Computed values

Task: estimate the PET-MAD-S 1.6+D3(BJ) (machine-learned potential) result for ScSeCl7 (P1).
Answer: lowest optical phonon frequency at Γ (imaginary shown as negative) 34.61 cm^-1

Q: What does SevenNet-l3i5 (machine-learned potential) give for Cd2HgSSe2 (Cmc21)?
A: The modulus of rigidity (Hill average) is 13.71 GPa, the Hill-averaged Young's modulus is 37.55 GPa, the ν_H is 0.369, the polycrystalline longitudinal elastic wave velocity v_l is 3.353 km s⁻¹, the polycrystalline shear wave velocity is 1.527 km s⁻¹ and the Debye temperature from elastic constants is 166.9 K.

Q: What does r²SCAN give for In4Ca2SrO9 (R32)?
A: The volume is 14.1 Å3/atom.

Q: What does EAM (force field) give for NiPdPtFe5 (Imma)?
A: The polycrystalline shear wave velocity is 2.000 km s⁻¹ and the Debye temperature from elastic constants is 291.6 K.

Q: What does GGA-PBEsol give for Y2CF2 (P-3m1)?
A: The bulk modulus is 120 GPa.

Task: estimate the MS-B86bl result for MoTaAsP (Imm2).
Answer: density of states within about 0.2 eV of the Fermi energy 0.374 states/eV per atom and average band velocity magnitude at E_F 4.894 10⁵ m/s

Task: estimate the GGA-PBEsol result for AlGa2ScN4 (Pm).
Answer: theoretical energy gap 2.76 eV

Task: estimate the vdW-DF-C09 result for L12 SnPd3.
Answer: theoretical energy gap 0.00 eV

Task: estimate the PET-OMat-S (machine-learned potential) result for PtNi2IrSc2 (C2/c) (+1.12% shear strain between [001] and [010]).
Answer: strain energy E_s 0.458 meV/atom and shearing stress 0.840 GPa

Task: estimate the MS-B86bl result for CrTaGe (P-62m).
Answer: density of states within about 0.2 eV of the Fermi energy 0.639 states/eV per atom

Task: estimate the r²SCAN result for NiPtCuAl5 (P4mm).
Answer: formation enthalpy -0.47 eV per atom

Task: estimate the GGA-PBEsol result for Cd2Mg5S7 (R3m).
Answer: formation enthalpy -1.18 eV per atom